SevenNet-0 (machine-learned potential) run on GeO2 (space group P6_3/mmc) finished: formation energy = -1.5 eV/atom [expt.: GeO2 (phase not stated): formation enthalpy = -580 kJ/mol (298 K)]